When O on N's site near the interface of Si3N4 on the polar faces of Al0.25Ga0.75N (4.1 Å into the Al0.25Ga0.75N from interface 1, the metal face, (0001), of Al0.25Ga0.75N against Si3N4) is calculated with HSE06 hybrid DFT (remark: one site in one model; one charge is only metastable; this method missed its lab check), the transition level above valence band of Al0.25Ga0.75N (+1/0) is 3.87 eV, the transition level above valence band of Al0.25Ga0.75N (+1/-1) is 3.83 eV and the transition level above valence band of Al0.25Ga0.75N (0/-1) is 3.78 eV.
When the Ga_Zr-N_O associate in monoclinic ZrO2 (P2_1/c) (charge -1, spin 1/2, on the O site with 3 Zr at a mean 2.09 Å, about C1 symmetry, nucleus: O with 1 Ga at 1.93 Å and 2 Zr at 2.01 to 2.13 Å, 2.82 Å from the atom with the most spin) is calculated with r²SCAN on HSE06 geometries (remark: this charge is never the stable one; in a test radical the isotropic part was over 25% off the all-electron value), the isotropic ¹⁷O hyperfine coupling a is -4.42 MHz and the axial ¹⁷O hyperfine coupling b (A∥ = a + 2b) is -2.39 MHz.
We ran RPBE on Co diffusion along the coincidence interface of Cu(111) with O-terminated α-quartz SiO2(0001) (matched at 4:1 surface cells, rotated by 0°, SiO2 strained by 2.8% and 2.8%) (remark: the same calculation in r2SCAN missed its lab check; an idealized interface; may depend on the cell's width) and found that its activation energy including any defect formation (along [-101]) is 1.18 eV, its activation energy in the easiest direction minus the bulk's is -0.66 eV and its activation energy in the easiest direction minus the bulk's, plus the segregation energy is -0.86 eV.
We ran ωB97M-V/SMD//B3LYP-D4 on the aqueous cleavage of the Ge-H bond of Ge(GeH3)3-H (a cluster model of germanium) by OH⁻ with N(CH3)4⁺ (3 further explicit waters, etchant at 1 mol/L, its parts already together, direct path with no adduct) (remark: this method missed its lab check; ωB97M-V's barriers for Ge and SiGe are far above those from measured etch rates) and found that its gas-phase electronic part of the Gibbs energy barrier at 25 °C is 29.9 kJ/mol, its continuum solvation part of the Gibbs energy barrier at 25 °C is 32.0 kJ/mol, its zero-point part of the Gibbs energy barrier at 25 °C is -5.8 kJ/mol, its thermal enthalpy part of the Gibbs energy barrier at 25 °C is 0.3 kJ/mol and its entropic (-TΔS) part of the Gibbs energy barrier at 25 °C is 57.5 kJ/mol.
We ran DD-PBE0 on r²SCAN+rVV10 geometries on a perovskite cell of 8 SrZrO3 units with 1 of its strontium atoms replaced by magnesium (stress-free, space group Pm) (remark: not checked against measurements) and found that its calculated band gap is 5.82 eV.
When the band of the scissor of NH2 bonded to N and Rh (one mode per cell) at the reacting site after the step N2H4 → NHNH2* + H* (N2H4 dissociates at a bond to H) on pristine Rh(111) (1.0 nm² cell) is calculated with rev-vdW-DF2 (remark: such values missed their lab check in r2SCAN+rVV10; the product may have lower forms), the harmonic wavenumber is 1540 cm-1.
When the reaction Cl(g) → Cl(surface) on initially clean Ru(10-10) after adsorption of 4.4 Cl atoms per nm² (0.92 nm² cell) is calculated with RPBE//r²SCAN+rVV10 (remark: r2SCAN+rVV10 missed its lab check; its electronic state is in doubt; r2SCAN+rVV10's magnetism here may be an artefact), the mean reaction energy (from zero up to this coverage) is -3.52 eV.
When the product complex of the gas-phase ligand exchange Ti(N(CH3)2)2Cl2 + Zn(C2H5)2 → Ti(N(CH3)2)2(C2H5)Cl + Zn(C2H5)Cl (singlet) is calculated with ωB97X-D3(BJ), the entropy at 298 K and 1 bar relative to the separated reactants is -216.8 J/(mol K), the Ti-C distance (additional bond between the two reactants) is 2.74 Å, the Ti-C Mayer bond order (additional bond between the two reactants) is 0.13, the N-Zn distance (shorter additional bond between the two reactants) is 2.15 Å, the N-Zn Mayer bond order (shorter additional bond between the two reactants) is 0.33 and the N-Zn distance (longer additional bond between the two reactants) is 2.26 Å.